{"formula": "Al2Se3", "sg": "Pna2_1, orthorhombic", "case": "+1.6% uniaxial strain along [100], other dimensions held", "xc": "r2SCAN meta-GGA", "avg. NN distance rNN [Å]": 2.418, "shortest Se–neighbor distance in the first coordination shell [Å]": 2.371, "distance from selenium to the furthest atom in its first coordination sphere [Å]": 3.266}
{"formula": "La2AlO2", "sg": "I4/mmm, tetragonal", "case": "on the lattice of La2InO2", "xc": "r2SCAN meta-GGA", "avg. NN distance rNN [Å]": 2.657, "average Al-site bond length (20 nearest neighbors) [Å]": 4.034}
{"formula": "Ta", "sg": "Im-3m, cubic", "case": "+1.12% shear strain between [001] and [110]", "xc": "r2SCAN meta-GGA", "avg. NN distance rNN [Å]": 2.847, "shortest Ta–neighbor distance in the first coordination shell [Å]": 2.847, "distance from tantalum to the furthest atom in its first coordination sphere [Å]": 2.877}
{"formula": "FeIrSe3", "sg": "Cmc2_1, orthorhombic", "case": "on the lattice of FeCoSe3", "xc": "DFT (PBEsol)", "avg. NN distance rNN [Å]": 2.286, "average Ir-site bond length (7 nearest neighbors) [Å]": 2.484}
{"formula": "Ta2MoOs", "sg": "Fm-3m, cubic", "case": "+4.5% biaxial strain in the (111) plane, other dimensions held", "xc": "r2SCAN meta-GGA", "avg. NN distance rNN [Å]": 2.763, "shortest Os–neighbor distance in the first coordination shell [Å]": 2.767, "distance from osmium to the furthest atom in its first coordination sphere [Å]": 2.874}
{"formula": "Ag3PS4", "sg": "Pmn2_1, orthorhombic", "case": "-3.6% uniaxial strain along [010], other dimensions held", "xc": "r2SCAN meta-GGA", "avg. NN distance rNN [Å]": 2.210, "shortest S–neighbor distance in the first coordination shell [Å]": 2.033, "distance from sulfur to the furthest atom in its first coordination sphere [Å]": 2.054}
{"formula": "AuLi2", "sg": "Pnma", "xc": "r2SCAN meta-GGA", "remark": "doubtful", "avg. NN distance rNN [Å]": 2.662, "length of lattice vector a [Å]": 5.406, "c-axis length [Å]": 7.989, "shortest Au nearest-neighbor distance [Å]": 2.653}
{"formula": "Sb3Ga3N5As", "sg": "P3m1, trigonal", "case": "+1% biaxial strain in the (0001) plane, other dimensions held", "xc": "r²SCAN+D3(BJ)", "avg. NN distance rNN [Å]": 2.055, "shortest Sb–neighbor distance in the first coordination shell [Å]": 2.144, "distance from antimony to the furthest atom in its first coordination sphere [Å]": 2.251}
{"formula": "Y2Se3", "sg": "P-3m1", "case": "+0.75% shear strain between [1-100] and [0001]", "xc": "DFT (PBEsol)", "avg. NN distance rNN [Å]": 2.820, "shortest Y–neighbor distance in the first coordination shell [Å]": 2.749, "distance from yttrium to the furthest atom in its first coordination sphere [Å]": 3.130}
{"formula": "Hf3Nb2Pt", "sg": "Cmmm", "case": "on the lattice of Ta3Nb2Pt", "xc": "r2SCAN meta-GGA", "avg. NN distance rNN [Å]": 2.790, "Hf-site bond distance averaged over the first neighbor shell [Å]": 2.978}
{"formula": "ZnMn2CrO6", "sg": "R3, rhombohedral", "case": "+1.5% biaxial strain in the (0001) plane, other dimensions held", "xc": "r2SCAN meta-GGA", "avg. NN distance rNN [Å]": 1.959, "shortest Mn–neighbor distance in the first coordination shell [Å]": 1.942, "distance from manganese to the furthest atom in its first coordination sphere [Å]": 2.047}
{"formula": "HfFe4Al", "sg": "F-43m", "case": "spins up-up-down-down", "xc": "DFT (PBEsol)", "avg. NN distance rNN [Å]": 2.500}